Formula & Space group & System & Method & Remark & Result \\
\hline
K2CdSnS4 & I-42m & (100) surface, 15.4 Å film & SCAN & doubtful: it includes the strain energy of another functional's geometry & E_surf 0.26 J/m² \\
Cs4ZnCd3As4 & I-42m & - & PET-OMAD-S (machine-learned potential) & - & bulk modulus B0 21 GPa \\
BiSrBS4 & C2/m, No. 12 & (001) surface plane, 14.6 Å thick film & r²SCAN & - & theoretical band gap 2.24 eV \\
CoAg2Cu3 & P-3m1 & (11-20) surface, 8.0 Å film & WC & doubtful: it includes the strain energy of another functional's geometry & E_surf 1.38 J/m² \\
AlNiPt2Co2 & C2/m, No. 12 & (010) surface plane, 5.5 Å thick film & r²SCAN+rVV10 & - & electron work function 4.90 eV \\
Ni3Ru4 & - & film with its surfaces parallel to the (100) planes, approximately 8 Å thick, {221} in cubic notation, with iron replacing the outermost ruthenium & HSE06 & doubtful & electron work function 4.01 eV \\
Cd5Se4Te & I-4, No. 82 & (100) surface plane, 9.7 Å thick film & PBEsol & - & E_surf 0.60 J/m² \\
MgAs3P & Pc, No. 7 & - & HSE06 & - & theoretical band gap 0.73 eV \\
RhP3 & Im-3, No. 204 & iron replacing rhodium (Fe_Rh), 1 out of 8 & r²SCAN & - & density of electronic states g(E) within roughly 0.4 eV on either side of the Fermi level 0.132 states/eV per atom \\
Au2AgI4 & C2, No. 5 & - & r²SCAN & - & lattice parameter a 8.879 Å; length of lattice vector b 12.53 Å; lattice constant c 6.280 Å; density 6.780 g/cm³; mean distance to the closest neighbouring atom 2.761 Å; average bond length from Au to its 4 closest atoms 2.757 Å \\
Al3CuZr3Si2 & P31m, No. 157 & indium replacing aluminum (In_Al), 1 out of 9 & optB88-vdW & - & density of electronic states g(E) within roughly 0.4 eV on either side of the Fermi level 0.410 states/eV per atom \\
Bi2Fe & I4/mcm, No. 140 & (101) surface plane, 4.4 Å thick film & HSE06 & - & electron work function 3.83 eV \\
AlZn4Au3Sr2 & P-4m2, No. 115 & neutral gold interstitial (Au_i), 30-atom supercell, referenced to the pure elements & HSE06 & doubtful: it includes the strain energy of another functional's geometry & formation energy E_f 0.76 eV \\
Pb4S3Se & Pmmm & - & DD-r²SCANH & - & theoretical widest band gap in the vicinity of the Fermi level 0.804 eV; theoretical occupied-unoccupied gap 0.804 eV \\
V2MgO4 & I41/amd, No. 141 & bismuth replacing vanadium (Bi_V), 1 out of 8 & PBEsol & - & density of electronic states g(E) within roughly 0.4 eV on either side of the Fermi level 0.560 states/eV per atom; spin polarization around the Fermi energy -4.34 %; cell spin magnetic moment 1.08 Bohr magnetons; largest local spin magnetic moment μ_spin 1.575 Bohr magnetons \\
GaIn3Sc2N6 & C2/m, No. 12 & neutral indium antisite on the scandium site (In_Sc), 36-atom supercell, referenced to the pure elements & vdW-DF2 & doubtful: it includes the strain energy of another functional's geometry & formation energy E_f 5.42 eV \\
SrB2PbO6 & R-3, No. 148 & - & DD-RSH-CAM & doubtful & theoretical widest band gap in the vicinity of the Fermi level 5.342 eV \\
MoTi3C4 & I4/mmm, No. 139 & (100) surface plane, 8.6 Å thick film & r²SCAN & - & E_surf 1.53 J/m² \\
Ta3Nb5 & P4/mmm & - & r²SCAN & - & density of electronic states g(E) within roughly 0.4 eV on either side of the Fermi level 1.360 states/eV per atom \\
HgLiCsF6 & P312, No. 149 & - & PET-MAD-S 1.6 (machine-learned potential) & - & E_form -1.96 eV/atom \\
AlYGeO5 & Pbam, No. 55 & nitrogen replacing oxygen (N_O) (next to 2 Ge), 1 out of 20 & LDA & doubtful: it includes the strain energy of another functional's geometry & substitution energy 5.43 eV \\
InRu3Zr2 & P4/mmm, No. 123 & neutral zirconium vacancy (V_Zr), 24-atom supercell, referenced to the pure elements & PET-OMAD-S (machine-learned potential) & - & formation energy E_f 5.21 eV \\
Sr2Ba2SeTe3 & Cmmm, No. 65 & - & PET-OMAD-S (machine-learned potential) & - & bulk modulus B0 35 GPa \\
Ta5Co & Cmmm & - & EAM (force field) & - & bulk modulus B0 163 GPa \\